## the fcc Cu(111) / hcp Ru(0001) junction, listed from the bottom up, coherent, strained by up to 3.5%, close-packed rows parallel
r2SCAN results
remark: an idealized interface
interlayer spacing (between the lower Cu and the upper Ru): 2.18 Å
shortest Cu-Ru distance (between the lower Cu and the upper Ru): 2.65 Å

## Al-terminated θ-CuAl2(110) / L12 Al3Sc(111) junction, from bottom to top, 4:3 cell coincidence, strain no more than 2.1%, close-packed rows aligned
r2SCAN results
remark: an idealized interface
interlayer spacing (between the lower CuAl2 and the upper Al3Sc): 2.12 Å
shortest Al-Al distance (between the lower CuAl2 and the upper Al3Sc): 2.62 Å
shortest Al-Sc distance (between the lower CuAl2 and the upper Al3Sc): 2.78 Å
shortest Cu-Al distance (between the lower CuAl2 and the upper Al3Sc): 2.66 Å
shortest Cu-Sc distance (between the lower CuAl2 and the upper Al3Sc): 2.87 Å

## hcp/hcp Re/Ru (0001) heterointerface, bottom → top, ε_max = 1%, close-packed rows ∥
r2SCAN results
remark: an idealized interface
interlayer spacing (between the lower Re and the upper Ru): 2.13 Å
shortest Re-Ru distance (between the lower Re and the upper Ru): 2.65 Å

## Ta-terminated rock-salt TaN(111) / Al-terminated θ-CuAl2(110) junction, bottom-to-top order, 7:3 surface-cell match, maximum strain 1.6%, 17° twist between close-packed rows of successive crystals
r2SCAN results
remark: an idealized interface; a lower structure may exist
interlayer spacing (between the lower TaN and the upper CuAl2): 2.25 Å
shortest N-Al distance (between the lower TaN and the upper CuAl2): 3.52 Å
shortest N-Cu distance (between the lower TaN and the upper CuAl2): 3.30 Å
shortest Ta-Al distance (between the lower TaN and the upper CuAl2): 2.69 Å
shortest Ta-Cu distance (between the lower TaN and the upper CuAl2): 2.57 Å